When the etch step (*O)3SiF + HCl(g) + NH3(g) → (*O)2SiClF + *OH + NH3(g) (HCl breaking the Si-O back bond, with NH3 as the proton's relay) on α-cristobalite SiO2(101) with 4.9 single silanols per nm² (1.63 nm² cell) is calculated with r2SCAN+rVV10 (remark: a proton is already shared or passed in the adsorbed state), the zero-point correction ΔE_ZPE to the adsorption energy of the co-adsorbed reactant pair is 0.31 eV.